Simulation summary

formula	system	method	remark	result
free-standing ZrO$_2$ slab (parent phase: monoclinic P21/c, orientation: ($\bar{1}$01), cation layers: 8)	5 H$_2$O adsorbed on each surface per 35 Å² cell	one-shot HSE06 on r2SCAN+rVV10 orbitals and geometries	this method missed its lab check; some molecules are loosely bound and turn easily; sensitive to the arrangement of H; the k-mesh can miss a band edge	ionisation energy I from bulk E$_v$ (mean of top and bottom faces) 6.97 eV
free-standing (010) slab of nonpolar orthorhombic (Pbcn) HfO$_2$ with 4 cation layers	4.9 x 5.7 x 5.2 Å reference cell for hkl, uncovered surfaces	r2SCAN+rVV10	not checked against measurements; the k-mesh can miss a band edge	energy from the valence band maximum to the vacuum level (average of both surfaces) 7.32 eV; electron affinity E$_{vac}$ − E$_C$ (avg. of both sides) 2.71 eV; computed bandgap energy (counting any surface states) 4.61 eV
unsupported 8-cation-layer (110) slab cleaved from ferroelectric o-Hf$_{0.5}$Zr$_{0.5}$O$_2$ (Pca21)	polarization along c, alternating Hf/Zr cation planes, biaxially strained by -3%, bare surfaces	HSE06 on r2SCAN+rVV10 geometries	this method missed its lab check; it may have no barrier to the lower form; only metastable; the k-mesh can miss a band edge	ionisation energy I from bulk E$_v$ (mean of top and bottom faces) 6.82 eV